MoRu₄ (space group P6̄m2), (0001)-plane biaxial strain: +2% / PET-OMat-S (machine-learned potential) / energy relative to the unstrained structure 17.22 meV per atom / mean biaxial stress (tension positive) 9.388 GPa
Si₂As₃PO₁₄ (space group P1), +2% (001) biaxial strain, out-of-plane dimension fixed / PET-OMAD-S (machine-learned potential) / energy relative to the unstrained structure 8.614 meV per atom / mean biaxial stress (tension positive) 6.326 GPa
Co₂HfSi₂ (space group I4/mmm), (001)-plane biaxial strain: -1.2% / PBEsol (remark: doubtful) / energy relative to the unstrained structure 4.402 meV per atom
Ge₅Si₃ (space group Pmm2), uniaxial [100] strain of +0.75% / Tersoff (force field) / energy relative to the unstrained structure 0.556 meV per atom / uniaxial stress (tension positive) 1.097 GPa
BaCaLuAsO₆ (space group P4₂/mmc), +2% (001) biaxial strain, out-of-plane dimension fixed / PET-OMat-S (machine-learned potential) / energy relative to the unstrained structure 11.00 meV per atom / mean biaxial stress (tension positive) 6.374 GPa
TaW2 (space group Fmmm), +2.4% uniaxial strain along [001], other dimensions held / EAM (force field) / energy relative to the unstrained structure 12.22 meV per atom / uniaxial stress (tension positive) 9.699 GPa
Co₂Ni₂GeSi₃ (space group Pm), (001)-plane biaxial strain: +0.8% / PET-OMat-S (machine-learned potential) / energy relative to the unstrained structure 1.257 meV per atom / mean biaxial stress (tension positive) 2.074 GPa
Sn₂Ge₃Si₃ (space group Cm), uniaxial [001] strain of -0.8% / GFN1-xTB (tight binding) / energy relative to the unstrained structure 0.344 meV per atom / uniaxial stress (tension positive) -0.540 GPa
Ta₂WMo₂ (space group I4mm), +1.5% (001) biaxial strain, out-of-plane dimension fixed / PET-OMat-S (machine-learned potential) / energy relative to the unstrained structure 12.42 meV per atom / mean biaxial stress (tension positive) 7.688 GPa
ZrTaC₂ (space group Pmm2), (001)-plane biaxial strain: -2.25% / PBEsol (remark: doubtful) / energy relative to the unstrained structure 24.11 meV per atom
Ga4Al4As7Sb (space group Pm), -3% uniaxial strain along [001] / GFN1-xTB (tight binding) / energy relative to the unstrained structure 5.191 meV per atom / uniaxial stress (tension positive) -2.471 GPa
InGa₂As₂Sb (space group Imm2), (001)-plane biaxial strain: -1% / r2SCAN / energy relative to the unstrained structure 1.606 meV per atom / mean biaxial stress (tension positive) -0.983 GPa
TiO2 (space group P3221), +2.4% biaxial strain in the (0001) plane / PET-OMAD-S (machine-learned potential) / energy relative to the unstrained structure 4.654 meV per atom / mean biaxial stress (tension positive) 1.663 GPa
Co2PdNi4 (space group R-3m), +1.2% biaxial strain in the (0001) plane / EAM (force field) / energy relative to the unstrained structure 3.330 meV per atom / mean biaxial stress (tension positive) 3.648 GPa
NbW₂Mo₂Si₁₀ (space group Fmmm), +1.6% (100) biaxial strain, out-of-plane dimension fixed / PET-OMAD-S (machine-learned potential) / energy relative to the unstrained structure 10.99 meV per atom / mean biaxial stress (tension positive) 7.760 GPa
B32 lithium aluminide, uniaxial [001] strain of +1% / PET-OMAD-S (machine-learned potential) / energy relative to the unstrained structure 0.201 meV per atom / uniaxial stress (tension positive) 0.411 GPa
molybdenum disulfide (MoS₂), isolated sheet, isotropic in-plane strain of +1% / GFN1-xTB (tight binding) / energy relative to the unstrained structure 2.338 meV per atom / average in-plane stress (tensile positive) 1.033 N/m
In₂GaN₃ (space group P3m1), (0001)-plane biaxial strain: -4.5% / PET-OMat-S (machine-learned potential) / energy relative to the unstrained structure 52.79 meV per atom / mean biaxial stress (tension positive) -13.65 GPa
Li₃Al₂ (space group R3̄m), (0001)-plane biaxial strain: +1% / PET-MAD-S 1.6 (machine-learned potential) / energy relative to the unstrained structure 1.282 meV per atom / mean biaxial stress (tension positive) 1.222 GPa
SnGe₂SiO₈ (space group C2/m), +1% [001] uniaxial strain, lateral dimensions fixed / MACE-MPA-0 (machine-learned potential) / energy relative to the unstrained structure 0.900 meV per atom / uniaxial stress (tension positive) 2.877 GPa
GeSc₂SeTe₃ (space group Imm2), uniaxial [010] strain of +0.8% / PBE / energy relative to the unstrained structure 0.630 meV per atom / uniaxial stress (tension positive) 0.874 GPa
Al₄As₃Sb (space group Pmm2), (100)-plane biaxial strain: -1.6% / GFN1-xTB (tight binding) / energy relative to the unstrained structure 4.140 meV per atom / mean biaxial stress (tension positive) -1.829 GPa
WSeS, sheet, +2.25% uniaxial strain along a shortest lattice vector / PET-MAD-S 1.6 (machine-learned potential) / energy relative to the unstrained structure 5.845 meV per atom / uniaxial membrane stress (negative in compression) 2.703 N/m
W₃MoGeSi₇ (space group I4mm), +3% (110) biaxial strain, out-of-plane dimension fixed / SevenNet-0 (machine-learned potential) / energy relative to the unstrained structure 34.68 meV per atom / mean biaxial stress (tension positive) 12.29 GPa
HfMoCN (space group P3m1), +6.75% shear deformation between [112̄0] and [0001] / MACE-MPA-0 (machine-learned potential) (remark: doubtful: it relaxed to a cell whose proportions differ from the given one's by over 8%) / energy relative to the unstrained structure 17.09 meV per atom / tangential stress 7.408 GPa
Fe3Co2Ni7 (space group Amm2), +1% uniaxial strain along [001] / MEAM (force field) / energy relative to the unstrained structure 0.800 meV per atom / uniaxial stress (tension positive) 2.267 GPa
TaTiRe₂ (space group P2/m), (001)-plane biaxial strain: -0.5% / PET-OMAD-S (machine-learned potential) / energy relative to the unstrained structure 0.759 meV per atom / mean biaxial stress (tension positive) -1.596 GPa
α-quartz silica, -3% (0001) biaxial strain, out-of-plane dimension fixed / PBEsol / energy relative to the unstrained structure 6.721 meV per atom / mean biaxial stress (tension positive) -2.832 GPa
WMo3SeTe7, sheet, +1.5% biaxial strain in its plane / PET-OMat-S (machine-learned potential) / energy relative to the unstrained structure 4.126 meV per atom / average in-plane stress (tensile positive) 2.346 N/m
Pt3Bi2Se2 (space group I213), +1% uniaxial strain along [110] / SevenNet-0 (machine-learned potential) / energy relative to the unstrained structure -3.004 meV per atom / uniaxial stress (tension positive) 0.331 GPa
HfZrTi2Mo2N6 (space group Pm), +2% biaxial strain in the (001) plane / PET-OMAD-S (machine-learned potential) / energy relative to the unstrained structure 9.029 meV per atom / mean biaxial stress (tension positive) 6.899 GPa
Fe₅Pt₃Ni₂ (space group P4/mmm), (100)-plane biaxial strain: -4.5% / EAM (force field) / energy relative to the unstrained structure 30.70 meV per atom / mean biaxial stress (tension positive) -8.543 GPa